Simulation summary

PBE+D3 run on LiInO2 in I41/amd, +2% biaxial strain in the (001) plane finished: cell volume per atom = 11.3 Å³ per atom